alpha-CF4 (C2/c) by HSE06 with spin-orbit coupling -> conduction-band-edge spin splitting calculated with HSE06 0.000 meV, HSE06 band gap including spin-orbit coupling 11.73 eV, VBM spin splitting (HSE06) 0.000 meV, HSE06 k-linear spin-splitting coefficient at the VBM 0.00 eV Å, HSE06 k-linear spin-splitting coefficient at the CBM 0.00 eV Å, offset of the smallest direct gap above the band gap from the HSE06 hybrid functional with spin-orbit interaction 0.06 eV
copper tantalum telluride Cu₃TaTe₄ (P4̄2m), (001)-oriented surface by r2SCAN meta-GGA -> surface energy 0.0 J/m2
YSc2O4 (Cmcm), (023) surface by r2SCAN meta-GGA -> WF 3.5 eV
Y9HgTaMo5O32 (P2), temperature: 300 by Boltzmann equation in r2SCAN -> κ_l,avg at room temperature (r²SCAN) 1.51 W/(m K), worst-direction phonon thermal conductivity k_ph at room temperature (Boltzmann transport, r2SCAN) 1.24 W/(m K), max-to-min anisotropy ratio of the phonon thermal conductivity at room temperature from r²SCAN BTE calculations 1.48, mean phonon Γ/ω (r2SCAN, 300 K) 3.4 %, ratio of coherence conductivity κ_c to total lattice thermal conductivity κ_L at room temperature (BTE with the r2SCAN functional) 48.11 %
1T-SnS₂ by HSE06 hybrid DFT -> calculated direct band gap 2.71 eV [expt.: smallest direct gap 2.88 eV (CdI2 type (C6), direct transition, optical absorption)]
Cs2ThNi6P6 (I4/mmm) by r2SCAN meta-GGA -> G 36 GPa, Young modulus 90 GPa
Cu2Ge3As2Te2 (Pc) by r2SCAN+rVV10, from the Fermi surface -> direction-averaged plasma frequency 3.48 eV
Al₂GeO₅ (Cmcm) by r2SCAN meta-GGA -> mean atomic volume 10 Å³/atom
ordered Hg₀.₂₅Cd₀.₅Zn₀.₂₅Sb (P2₁), temperature: 600, bands: hse06, carriers: holes, doping: 19 by phonons at Γ and the response to a field (r2SCAN) -> static dielectric constant used in AMSET 38.0, effective PO phonon energy ħω_PO 8 meV
calcium vanadium oxide CaVO₃ (Pnma) by r2SCAN+U, with HSE06's ε∞ -> highest zone-centre phonon wavenumber with the longitudinal-optical (LO) correction 973 1/cm, maximum refractive index n over all polarization directions 1.87
intermetallic ScNiAl₂ (Cmcm) by r2SCAN meta-GGA -> crystallographic density D_x 4.15 g/cm3, energy relative to competing phases -51 meV atom⁻¹, E_coh 4.65 eV per atom, electronic DOS g(E_F) 0.40 per eV per atom
Cu3Be2Zn (P4/mmm) by r2SCAN meta-GGA -> mean atomic volume 11 Å³/atom